Calculated properties

Q: What does r²SCAN give for orthorhombic KTbCr₂O₈ (space group P2₁2₁2₁, No. 19) (remark: 4f moments left out)?
A: The magnetization M is 0.00 μB/atom.

Q: What does rev-vdW-DF2 give for tetragonal LiBeN (space group P4/nmm, No. 129)?
A: The E_form is -0.96 eV per atom.

Task: estimate the HSE06 result for monoclinic BaI₃Br (space group Cm, No. 8).
Answer: calculated smallest direct gap 2.62 eV

Q: What does r2SCAN+rVV10 give for Sc2NbCrC3 (space group Cmcm)?
A: The degree of current spin polarization (negative when minority-spin dominated) is 0.0 %, the RMS Fermi velocity vF,rms is 3.03 10⁵ m/s, the lowest plasma frequency ωp along any direction is 2.28 eV, the ρλ product is 24.8 10⁻¹⁶ Ω m², the ρ × λ (best axis) is 18.4 10⁻¹⁶ Ω m² and the ρ × λ (worst-case axis) is 35.2 10⁻¹⁶ Ω m².

Q: What does HSE06 give for Rb2CuVS4 (space group Fddd)?
A: The calculated smallest direct gap is 2.59 eV.

Q: What does r²SCAN give for cubic ScMgCd₂ (space group Fm3̄m, No. 225)?
A: The ρph(300 K) along the best-conducting direction (r2SCAN) is 9.96 uOhm cm, the resistivity ratio of the least conductive to the most conductive direction at the r2SCAN level is 1, the Ziman resistivity ρe-ph at T = 77 K (r²SCAN) is 1.80 uOhm cm, the temperature coefficient of the phonon-limited resistivity at 300 K in r2SCAN is 0.355 % per K, the electron momentum relaxation time at 300 K (Drude model) is 17.9 fs and the unscreened plasma frequency ωp from the r²SCAN functional is 5.24 eV.

Task: estimate the r²SCAN result for orthorhombic MoFeGa₆ (space group Pmn2₁, No. 31).
Answer: magnetization M 0.00 μB/atom

Task: estimate the PBE result for D022 VAl3 (space group I4/mmm).
Answer: degree of current spin polarization (negative when minority-spin dominated) 0.0 %

Q: What does PBEsol, at 300 K with vibrations give for cubic Yb₃LuPd₄ (space group Im3̄m, No. 229)?
A: The mean atomic volume at T = 300 K from the PBEsol functional with lattice vibrations is 20.17 Å^3/atom.

Task: estimate the HSE06 result for orthorhombic LiCuS (space group Cmme, No. 67).
Answer: calculated smallest direct gap 3.12 eV and density ρ 3.28 g/cm^3

Task: estimate the r2SCAN+U result for rhombohedral GaCrO₃ (space group R3c, No. 161).
Answer: calculated smallest direct gap 2.94 eV

Task: estimate the r2SCAN+rVV10 result for hexagonal In₃TaSe₂ (space group P6̄m2, No. 187).
Answer: magnetization M 0.00 μB/atom

Q: What does r²SCAN give for monoclinic BaP₂TeO₈ (space group C2, No. 5)?
A: The density ρ is 4.44 g/cm^3 and the cohesive energy per atom is 5.12 eV per atom.

As measured, BiNbO4 (phase not stated) has a band gap of 3.5 eV.
Task: estimate the r²SCAN result for BiNbO4 (space group C2).
Answer: calculated band gap 2.90 eV

Q: What does G0W0 with the Bethe-Salpeter equation (from r2SCAN) give for CsHg5Cl11 (space group C2/m) (remark: estimated for the indirect exciton, with the direct one at 4.51 eV)?
A: The calculated Eg^opt (G0W0+BSE) is 4.25 eV.

Q: What does PBEsol, harmonic give for hexagonal BaPtBi (space group P6̄m2, No. 187)?
A: The PBEsol frequency of the lowest zone-center optical mode (imaginary given as negative) is 55 cm⁻¹, the highest zone-centre vibrational frequency in PBEsol neglecting LO–TO splitting is 144 cm⁻¹, the min ωph(q) over cell-doubling q (PBEsol, < 0 if imaginary) is 17 cm⁻¹ and the maximum phonon frequency (PBEsol) is 148 cm⁻¹.

Task: estimate the r²SCAN result for trigonal NaLu₂AgO₄ (space group P3̄m1, No. 164).
Answer: cell volume per atom 14.3 Å^3/atom

Task: estimate the r2SCAN+rVV10 result for trigonal PtGa₄Ge₃Te₆ (space group P3̄m1, No. 164).
Answer: density ρ 6.19 g/cm^3, energy relative to competing phases 46 meV per atom and cohesive energy per atom 3.57 eV per atom

Task: estimate the r2SCAN+rVV10, for the best-conducting or the mean polarisation result for BiSb (space group R-3m).
Answer: lowest plasmon resonance energy (max-conductivity or avg. polarization) 14.67 eV

Task: estimate the HSE06 result for monoclinic TlVO₂F₂ (space group P2₁, No. 4).
Answer: calculated band gap 2.61 eV

Task: estimate the r²SCAN result for orthorhombic W₂BeB (space group Amm2, No. 38).
Answer: magnetization M 0.00 μB/atom

Task: estimate the r2SCAN, of the electrons alone, at long wavelengths result for rhombohedral BeHfF₆ (space group R3̄, No. 148).
Answer: index of refraction (n) 1.496 and birefringence 0.004

Task: estimate the r2SCAN, static, by perturbation theory result for Li2Ca4Si2O9 (space group I-42m).
Answer: static Kurtz–Perry effective NLO coefficient dKP 0.95 pm/V and largest static nonlinear optical coefficient d for parallel polarisations 1.30 pm/V

Task: estimate the HSE06 result for rhombohedral LiZr₂Te₃ (space group R3m, No. 160).
Answer: cell volume per atom 24.2 Å^3/atom

Task: estimate the PBEsol with the coupling to phonons result for CoCuSi4 (space group R-3m).
Answer: electronic specific heat coefficient γ 5.50 mJ/(mol K²)

Q: What does r2SCAN+rVV10 give for 1T-LiTiS2 (space group P-3m1)?
A: The minimum plasma frequency over polarization directions is 1.27 eV, the solar absorption efficiency of a flat surface is 66 %, the plasmonic FOM (−Re ε/Im ε) at 633 nm is 0.00 and the reflectance at 633 nm is 18 %.

Q: What does r²SCAN give for orthorhombic Li₃SbS₄ (lithium thioantimonate) (space group Pmn2₁, No. 31)?
A: The high-frequency relative permittivity is 4.12, the minimum optical phonon frequency at q = 0 is 59 cm⁻¹, the highest Γ-point phonon frequency including LO–TO splitting is 438 cm⁻¹ and the mean infrared-active phonon frequency is 304 cm⁻¹.

Task: estimate the DD-RSH-CAM with spin-orbit coupling result for rhombohedral RbI₂Cl (space group R3m, No. 160).
Answer: calculated band gap 3.46 eV

Task: estimate the r2SCAN+rVV10 result for cubic TlBi (space group Pm3̄m, No. 221).
Answer: density ρ 11.44 g/cm^3, cohesive energy per atom 2.35 eV per atom and total DOS at the Fermi energy 0.558 per eV per atom

Q: What does PBEsol give for cubic K₃Sc₂V₃O₁₂ (space group Ia3̄d, No. 230)?
A: The high-frequency relative permittivity is 4.08, the minimum optical phonon frequency at q = 0 is 75 cm⁻¹, the highest Γ-point phonon frequency including LO–TO splitting is 918 cm⁻¹ and the width of the range with a negative dielectric constant within the 770–1250 cm⁻¹ window is 124 cm⁻¹.

Q: What does r²SCAN give for orthorhombic TaNiAs₂(001) surface (space group Pnma, No. 62) (spin-restricted)?
A: The electron work function is 5.19 eV.

Q: What does PBEsol give for NaHg3 (space group P63/mmc) (wavelength: 800, thickness: 10)?
A: The minimum plasma frequency over polarization directions is 5.45 eV, the intermediate-to-maximum principal plasma frequency ratio is 0.85, the reflectance at 800 nm is 63 %, the plasmonic FOM (−Re ε/Im ε) at 800 nm is 0.23, the CIELAB L* is 86 and the a* (CIE 1976 L*a*b*) is -2.